- Ag2HgSnS2TeSe in Cm: LDA (remark: doubtful: it includes the strain energy of another functional's geometry) mixing enthalpy with respect to Fmm2 Ag2HgSnS2Se2 and Fmm2 Ag2HgSnS2Te2 -0.718 meV/atom